formula & symmetry & system & functional & remark & result \\
\hline
N₄NbVZr₂ & #25 & - & r2SCAN & - & V/N 10.9 Å3/atom \\
NiV & Pm-3m & - & r²SCAN+rVV10 & - & magnetic moment per atom 1.19 μB/atom \\
Sb₂ScSi₂Zr & #99 & - & PET-MAD-S 1.6 (machine-learned potential) & - & K0 90 GPa \\
ordered AlP₀.₄As₀.₆ & #119 & - & LDA & doubtful & electron band mass 0.32 m0 \\
Hg₃MgSe₂Te₂ & #35 & - & PET-OMAD-S (machine-learned potential) & - & formation energy -0.36 eV per atom \\
Pb₂SeSn₂Te₃ & #160 & +1% biaxial strain parallel to (0001) & HSE06 & - & a 4.528 angstrom; cell parameter along the c axis 43.65 angstrom; density ρ 7.159 g/cm^3; average nearest-neighbour interatomic distance 3.157 angstrom; strain perpendicular to the (0001) plane -1.515 % \\
CdMg₂O₃ & #187 & in the unit cell of Mg₂ZnO₃ & PBEsol & - & calculated Eg^dir 1.337 eV \\
YLuAgO2 & I4mm & - & PBEsol & - & near-Fermi-level density of states (DOS, window half-width ≈ 0.4 eV) 0.196 states/eV per atom; maximum zone-centre phonon frequency ω_max of the modelled cell 605.1 cm⁻¹; formation energy referenced to the I4/mmm phases of Y₂AgO₂ and Lu₂AgO₂ 2.151 meV/atom \\